Q: What does RPBE//r2SCAN+rVV10 give for the etch step HF(g) → F (on 1 In and 1 Zn) + H (on 1 O) (HF splitting its H-F bond, starting over In and O) on bare a-InGaZnO₄ (cell area 1.16 nm²) (remark: not checked against measurements; one patch of a glass that a learned potential made)?
A: The E_ads before reaction (negative = bound) is -0.36 eV and the energy of the product relative to the separated reactants is -0.97 eV.

Task: estimate the HSE06 ΔSCF on r2SCAN+rVV10 geometries result for a Hf atom (bonded to 4 F, and to N of the surface) of intact adsorbed HfF4 on β-Si3N4(0001) with 6.0 NH2 and 6.0 NH per nm² (coverage 0.67 per nm²) (remark: not checked against measurements; less sure, as electrons probably drifted into a level that the hole pulls down; less sure for a transition metal in a compound).
Answer: ΔEB(Hf 4f7/2) relative to Hf bound to 4 F in HfF₄(g) -3.62 eV

Task: estimate the HSE06 on r2SCAN geometries result for an O atom (bonded to 2 In and 1 Ga; 3.90 Å from the defect) at interstitial H (charge +1; as a hydroxyl; nearest metals Zn at 2.3 Å, In at 2.5 Å, Zn at 2.6 Å, In at 2.6 Å and In at 2.8 Å) in amorphous In-Ga-Zn oxide (In:Ga:Zn = 2:2:1) (remark: such values missed their lab check; a learned potential made the glass).
Answer: NQCC C_Q for ¹⁷O 3.17 MHz

Q: What does PBEsol give for anatase TiO₂ with 1 Ti replaced by Hf in a supercell of 8 formula units (stress-free, space group P-42m, the ideal anatase cell's axes a ≤ b, single domain at 0 K and fixed strain) (remark: the same calculation in r2SCAN+rVV10 missed its lab check)?
A: The ΔD/(ε0 ΔE) along b between E = ±1 MV/cm is 76.4, the change in polarization along b on applying 1 MV/cm is 6.67 μC/cm² and the b-axis energy storage density (ESD) at 1 MV/cm is 3.15 J/cm³.